{"formula": "CaPt2GaGe", "sg": "P4/nmm", "xc": "DFT (r2SCAN)", "L* (CIELAB colour)": 83, "CIELAB a*": -1, "b* (CIELAB color)": 16, "colour coordinate C* (CIELAB)": 16}
{"formula": "CsBCl3", "sg": "Pnnm", "xc": "r2SCAN+rVV10 shifted to the HSE06 gap", "direct-transition absorption onset at α = 1 × 10⁴ cm⁻¹ [eV]": 6.29, "calculated optical absorption onset relative to Eg [eV]": 0.09, "direct-transition absorption onset at α = 10 × 10⁴ cm⁻¹ [eV]": 6.48, "α_dir(589 nm) [per μm]": 0.00, "theoretical maximum power conversion efficiency of a 0.5 μm thick solar cell from direct absorption [%]": 0.0}
{"formula": "Rh5AuGa4", "sg": "P4/mmm", "xc": "DFT (r2SCAN)", "real part ε1 of the complex permittivity for 633 nm light": 1.7, "absorptive part ε2 of the complex permittivity for 633 nm light": 18}
{"formula": "Ba6NiPt2", "sg": "C2/m", "xc": "r2SCAN+rVV10", "Ba 5d contribution to N(EF) in states per eV per Ba atom": 0.45, "Ni 3d contribution to N(EF) in states per eV per Ni atom": 0.075, "Pt 5d contribution to N(EF) in states per eV per Pt atom": 0.028}
{"formula": "CuCoCrO4", "sg": "P4_122", "xc": "hybrid DFT (HSE06)", "calculated Eg (direct) [eV]": 1.27}
{"formula": "Y8Pd2Cu", "sg": "C2/m", "xc": "DFT (r2SCAN)", "mean net atomic charge of Y from Bader analysis [e]": 1.05, "mean net atomic charge of Pd from Bader analysis [e]": -2.90, "mean net atomic charge of Cu from Bader analysis [e]": -2.60}
{"formula": "FrRb2PtO4", "sg": "Immm", "xc": "DFT (r2SCAN)", "max. atomic-sphere spin moment ms [μB]": 0.85}
{"formula": "CsICl4", "sg": "C2/c", "xc": "r2SCAN+rVV10", "shortest I–Cl bond length [angstrom]": 2.52, "shortest Cs–Cl bond length [angstrom]": 3.49}
{"formula": "Ba2SrCu3F14", "sg": "C2/c", "xc": "DFT (r2SCAN)", "B/G": 2.43, "longitudinal wave velocity [km s⁻¹]": 4.56, "sound velocity vT (shear mode) [km s⁻¹]": 2.35, "average speed of sound [km s⁻¹]": 2.63, "ΘD [K]": 329, "κ_min [W/m-K]": 0.91}
{"formula": "LaCo2Sn2", "sg": "C2/m", "xc": "DFT (r2SCAN)", "maximum ρλ over the transport axes [×10⁻¹⁶ Ω m²]": 59.9}
{"formula": "HfTa2Cr8Al", "sg": "P3m1", "xc": "DFT (r2SCAN)", "per-atom electron population of the occupied Al(3p) states": 2.4, "centre of gravity of the occupied Al 3p states with respect to the Fermi energy [eV]": -3.19}
{"formula": "CrIr5", "sg": "P-62m", "xc": "DFT (r2SCAN)", "atomic volume [Å³/atom]": 14}
{"formula": "CuGaMo2O8", "sg": "C2/c", "xc": "DFT (r2SCAN)", "average QTAIM atomic volume of Cu [Å^3]": 9.5, "average QTAIM atomic volume of Ga [Å^3]": 7.0, "average QTAIM atomic volume of Mo [Å^3]": 8.9, "average QTAIM atomic volume of O [Å^3]": 11.6}
{"formula": "EuMgCdP2", "sg": "P3m1", "xc": "DFT (r2SCAN)", "atomic volume [Å³/atom]": 23}
{"formula": "HgSb2I6", "sg": "P-31m", "xc": "r2SCAN+rVV10", "atomic volume [Å³/atom]": 45}
{"formula": "EuNi9Si2", "sg": "I4_1/amd", "xc": "DFT (r2SCAN)", "atomic volume [Å³/atom]": 12}
{"formula": "SmPd3S4", "sg": "Pm-3n", "xc": "DFT (r2SCAN)", "shear modulus G [GPa]": 32.2, "E [GPa]": 88.4, "Poisson ratio": 0.37, "density ρ [g cm⁻³]": 6.58, "bulk modulus −V(∂P/∂V) [GPa]": 114, "universal anisotropy index A^U": 0.11}
{"formula": "MgAl2Se4", "sg": "I-4", "xc": "r2SCAN+rVV10", "electron effective mass [m₀]": 0.41}
{"formula": "IrSe2", "sg": "Pnma", "xc": "DFT (r2SCAN)", "unscreened free-carrier plasma energy ħω_p [eV]": 2.27, "lowest principal unscreened plasma frequency [eV]": 0.84, "energy of the lowest plasmon mode [eV]": 22.10, "opaque-surface solar absorptance α_sol [%]": 54, "VLT (10 nm film) [%]": 29, "hyperbolic spectral bandwidth Δ(ħω) [eV]": 0.20}
{"formula": "Li2FeTiO4", "sg": "Cc", "xc": "r2SCAN+U", "energy above the convex hull [meV atom⁻¹]": 47, "density ρ [g cm⁻³]": 4.12}
{"formula": "NpTi2O6", "sg": "C2/m", "xc": "r2SCAN shifted to the HSE06 gap", "RI at 589 nm (10° from the c axis)": 2.21, "refractive index for 589 nm light polarised at an angle of 38° to the b-axis": 2.23, "index of refraction at 589 nm along a principal axis tilted 52° from a": 2.23}
{"formula": "K4Ti2(O2)2F8·H2O", "sg": "C2/c", "xc": "DFT (r2SCAN)", "per-atom electron population of the occupied H(1s) states": 0.4, "occupied H 1s band center relative to the valence band maximum [eV]": -7.68, "per-atom electron population of the occupied F(2p) states": 5.6, "occupied F 2p band center relative to the valence band maximum [eV]": -3.89}
{"formula": "Lu5GaS9", "sg": "P-1", "xc": "DFT (r2SCAN)", "bulk modulus B0 [GPa]": 54}
{"formula": "ZnC4N6", "sg": "Pnma", "xc": "r2SCAN+rVV10", "electric field gradient Vzz at Zn [×10²¹ V/m²]": -0.81, "(Vxx − Vyy)/Vzz at the Zn site": 0.38, "unsigned quadrupole coupling constant (QCC) of Zn [MHz]": 2.39, "highest zero-field quadrupole resonance frequency of the Zn nuclei [MHz]": 0.698}